H$_4$NF (P6$_3$mc) (strained +4.5% in shear between [1$\bar{1}$00] and [0001]) was studied in CHGNet 0.3.0+D3(BJ) (machine-learned potential), where its energy relative to the unstrained cell equals 0.151 meV/atom and its shear stress equals 0.127 GPa. CuBi intermetallic (P6$_3$/mmc) (+3.6% strain along the [1$\bar{1}$00] axis, no transverse cell relaxation) was studied in PET-MAD-S 1.6 (machine-learned potential), where its energy relative to the unstrained cell equals 9.423 meV/atom and its uniaxial stress, positive in tension equals 3.816 GPa. Ti2Cr2AlN3 (P63mc) (-3% biaxial strain in the (0001) plane) was studied in MACE-MPA-0 (machine-learned potential), where its energy relative to the unstrained cell equals 20.55 meV/atom and its mean in-plane stress, positive in tension equals -11.18 GPa. Within PBE+D3(BJ), CaMgCl4 (C2/m) (+2% uniaxial strain along [010], other dimensions held) is found to have an energy relative to the unstrained cell of 1.677 meV/atom and a uniaxial stress, positive in tension of 1.060 GPa. the lead oxide Pb$_3$O$_4$ (P4$_2$/mbc) (uniaxial strain ∥ [100]: -1%) was studied in PET-OMAD-S (machine-learned potential), where its energy relative to the unstrained cell equals 0.096 meV/atom and its uniaxial stress, positive in tension equals -0.235 GPa. the scandium indium nitride Sc$_4$InN$_5$ (R$\bar{3}$m) (-1.5% equibiaxial strain in (0001)) was studied in PET-OMAD-S (machine-learned potential), where its energy relative to the unstrained cell equals 7.253 meV/atom and its mean in-plane stress, positive in tension equals -6.904 GPa. the zirconium molybdenum silicide Zr$_3$Mo$_3$Si$_2$ (R32) (+1% equibiaxial strain in (0001)) was studied in PET-OMAD-S (machine-learned potential), where its energy relative to the unstrained cell equals 2.899 meV/atom and its mean in-plane stress, positive in tension equals 2.779 GPa. Within CHGNet 0.3.0 (machine-learned potential), NiPd intermetallic (P$\bar{3}$m1) (uniaxial strain ∥ [11$\bar{2}$0]: -1.5%) is found to have an energy relative to the unstrained cell of 1.228 meV/atom and a uniaxial stress, positive in tension of -1.999 GPa. Within rigid-ion Morse (force field), the barium strontium titanium oxide BaSrTi$_2$O$_6$ (P4/mmm) (uniaxial strain ∥ [001]: -0.5%) is found to have an energy relative to the unstrained cell of 0.153 meV/atom and a uniaxial stress, positive in tension of -0.768 GPa. V2InC (P63/mmc) (+3% biaxial strain in the (0001) plane, other dimensions held) was studied in r²SCAN (remark: doubtful), where its energy relative to the unstrained cell equals 24.28 meV/atom. Cd6HgTe7 (R3m) (-3% uniaxial strain along [0001]) was studied in RPBE, where its energy relative to the unstrained cell equals 4.395 meV/atom and its uniaxial stress, positive in tension equals -1.215 GPa. Within PET-OMat-S (machine-learned potential), K2NiF4-type Sr$_2$TiO$_4$ (+2% equibiaxial strain in (110)) is found to have an energy relative to the unstrained cell of 8.231 meV/atom and a mean in-plane stress, positive in tension of 4.554 GPa.